First-principles data

Calculations on the reaction Ga(OCH3)2* + F* + Si(CH3)3(OCH3)(g) → Ga(OCH3)3* + SiF(CH3)3(g) at the added Ga atom (originally bonded to 6 F) on GaF₃(011̄2) with one added GaF₃ unit (2.01 nm² surface cell) with ωB97M-V//r²SCAN+rVV10 (remark: not checked against measurements) yield a ligand uptake energy (negative = exothermic) of -0.67 eV.
With DFT-r2SCAN, we obtain for Sb migration by the vacancy mechanism in NiAl [Pm-3m] (starting from Sb on Ni's site and a vacancy of Ni, whose lowest pair has Sb moved to Al's site) a QTAIM charge of Sb in the ground-state configuration of -0.49 e, a Sb magnetic moment in the lowest-energy configuration of 0 μB, a defect-induced volume change upon relaxation, lowest-energy state of 11.2 Å3, a shortest Sb-Ni distance in the lowest-energy state of 2.49 Å and a shortest Sb-Al distance in the lowest-energy state of 2.79 Å.
Calculations on randomly distributed Zn_Mo substitutional defects in cubic molybdenum [Im3̄m, #229] (c = 6.0/100 per lattice site) with DFT-PBEsol yield a volumetric mass density of 10.3 g/cm^3 and a volumetric strain with respect to the ideal crystal with an equal number of sites (error bar of at least 0.5 percentage points) of -0.6 %.
Calculations on Au diffusing by the vacancy mechanism in cubic zirconium carbide [Fm3̄m, #225] (on the Zr sublattice, in a pair with one Zr vacancy) with optB86b-vdW on r²SCAN geometries (remark: not checked against measurements; an upper bound; a lower path may be missing; activation energies built on it missed their lab check) yield a migration energy for three-dimensional diffusion of 5.54 eV and a highest saddle-point energy for solute jumps, relative to the most stable solute–vacancy pair of 4.72 eV.
With RPBE//rev-vdW-DF2, we obtain for *CF₂O → *CF₂ + *O over Rh(100) a transition-state energy referenced to the vapour-phase reactant of 1.03 eV.
Calculations on a free-standing (110) film of 12 cation layers cut from anatase (I41/amd) TiO2 (with 3 H2O taken up on each face per 25 Å² cell) with HSE06 on r²SCAN+rVV10 geometries (remark: not checked against measurements; some molecules are loosely bound and turn easily; sensitive to the arrangement of H) yield a magnitude of the vacuum-level step across the film of 0.07 eV and an IP − IP_bare (each from the bulk valence band edge and averaged over both faces) of -1.09 eV.
With DFT-r2SCAN, we obtain for Zn diffusion along the coincidence interface of Ru(0001) with O-terminated α-quartz SiO2(0001) (13:4 supercell match, relative rotation 13.9°, with the strain (-0.9% and -0.9%) applied to SiO₂) (remark: this method missed its lab check; an idealized interface; metastable, as the host can rebuild around the defect) a ΔE_seg (reference: most stable solute site in bulk Ru, negative = segregation favored) of -1.34 eV.
Calculations on the Oᵢ-Pt_Si complex in silicon-I (μ_tot(q = +1) = 1 μB, μ_tot(q = 0) = 0 μB) with DD-r²SCAN (remark: such values missed their lab check) yield an energy released on relaxing charge state +1 from the equilibrium geometry of charge state 0 to its own of 0.10 eV, a Huang–Rhys factor on the q = +1 potential energy surface, starting from the q = 0 structure of 5.5, an effective phonon energy at charge +1, +1/0 configuration coordinate of 19 meV, an energy released on relaxing charge state 0 from the equilibrium geometry of charge state +1 to its own of 0.12 eV, a Huang–Rhys factor on the q = 0 potential energy surface, starting from the q = +1 structure of 6.2 and an effective phonon energy at charge 0, +1/0 configuration coordinate of 20 meV.
Calculations on a Br atom (in Br3Sn; bonded to Sn, and to Zn of the surface; one of 2 alike) of the adsorbed product of the step O-H* + SnBr4 → O-SnBr3* + HBr on hydroxylated wurtzite ZnO(0001) (5.6 bridging OH/nm²) (adsorption density 0.92 nm⁻²) with r²SCAN ΔSCF on r²SCAN+rVV10 geometries (remark: not checked against measurements; the slab has an unscreened polarization field; the product may have lower forms) yield a Br 3d5/2 binding energy minus that of Br bonded to Sn in gaseous SnBr₄ of -4.08 eV, a Br 3d5/2 binding-energy shift excluding final-state relaxation, relative to Br bound to Sn in gaseous SnBr₄ of -2.76 eV and a Br 3d5/2 core-level shift minus its initial-state part, relative to Br bonded to Sn in gas-phase SnBr₄ of -1.32 eV.
With DFT-HSE06, we obtain for Cl on O's site next to Hf on Zr's site in monoclinic ZrO2 [P21/c] (charge 0, spin 1/2, on the O site with 3 Zr at a mean 2.09 Å, about C1 symmetry, nucleus: Zr with 7 O at 2.06 to 2.29 Å, 5.58 Å from the atom with the most spin) (remark: hardly checked against measurements for such a metal; much of the isotropic part may be the PAW potential's error; the isotropic part is numerically unsure by about 3 MHz; the orbital term is left out, and may be large; the isotropic part lacks core polarization) a zirconium-91 principal hyperfine coupling (smallest in magnitude) of -4.91 MHz, an intermediate-magnitude principal value of the ⁹¹Zr hyperfine tensor of -5.65 MHz and an A(⁹¹Zr) principal value (largest in magnitude) of -5.97 MHz.
Calculations on N on O's site next to a vacancy of O in HfO2 [Pca21] (charge +3, at a 3-fold site of O, C1 symmetry, local vibrational mode: the only one, mainly a stretch of O-N) with DFT-r2SCAN (remark: may lie within the host's longitudinal optical band) yield a proportion of the vibrational mode's kinetic energy localised on the nitrogen of the defect of 0.53 and a fraction of the mode's kinetic energy on one O atom 1.52 Å from the defect N atom of 0.39.
With DFT-r2SCAN, we obtain for the Sc_Ga-B_Ga complex in wurtzite gallium nitride [P6₃mc, #186] (minimum-energy configuration at every charge state) (remark: not checked against measurements) a ΔV_rel (q = +1, EF = EV) of -0.6 Å3, a ΔV_rel (q = +1, EF = EC) of 5.1 Å3, a ∂E^f/∂ε_biax, (001) plane, tensile ε > 0, q = +1, EF = VBM of -73 meV/%, a lowest slope of formation energy vs. tensile strain among defect orientations, uniaxial stress along [100], charge +1, Fermi level at the valence band maximum of -59 meV/% and a max. dE_f/dε over orientations (uniaxial stress ∥ [100], tensile ε > 0, q = +1, EF = E_VBM) of 45 meV/%.
Calculations on a C atom (in C12H29N3Ta; bonded to 3 H and C; one of 7 alike) of the adsorbed product of the step O-H* + Ta(NtBu)(NEt2)3 → O-Ta(NtBu)(NEt2)2* + HNEt2 on hydroxylated hexagonal La₂O₃(0001) (10.0 OH/nm²) (adsorption density 0.83 nm⁻²) with r²SCAN ΔSCF on r²SCAN+rVV10 geometries (remark: not checked against measurements; one of several forms of this termination; the surface is metastable, as it has a lower form; the product may have lower forms) yield an initial-state part of the C 1s shift (relative to C bonded to 3 H and C in gaseous Ta(NtBu)(NEt2)3, C-C 1.53 Å) of -0.45 eV.
With rev-vdW-DF2, we obtain for Nb_4 on single-layer MoSe₂ (prior to any reaction with the substrate) (remark: the same calculation in r2SCAN+rVV10 missed its lab check) a relative energy of the upright or heaped isomer with respect to the flat-lying isomer of -0.50 eV.
Calculations on polar Pca2₁ ZrO₂ with cation-site fractions of 6.25% Mg and 6.25% Mo (cell and ions relaxed to zero stress, single Zr₂₈Mg₂Mo₂O₆₄ SQS cell, single-domain state, 1 along the long axis, 3 along P measured from the fluorite phase) with DFT-PBEsol (remark: not checked against measurements) yield a 33 component of the piezoelectric strain tensor d of -2.8 pm/V, a 31 component of the piezoelectric strain tensor d of -5.9 pm/V, a 32 component of the piezoelectric strain tensor d of -2.9 pm/V, a 15 component of the piezoelectric strain tensor d of -4.8 pm/V, a 24 component of the piezoelectric strain tensor d of 11.3 pm/V and a substrate-clamped piezoelectric response d33,f along c of -5.23 pm/V.
Calculations on Rh_Ga in CuAu-I ordered In₀.₅Ga₀.₅As [P4̄m2, #115] (μ_tot(q = +1) = 1 μB, μ_tot(q = 0) = 2 μB) with DFT-r2SCAN (remark: the spin is unsure) yield a ΔQ in the one-dimensional configuration coordinate diagram (+1/0) of 2.38 amu^½ Å and a ΔR_max between charge states +1 and 0 of 0.10 Å.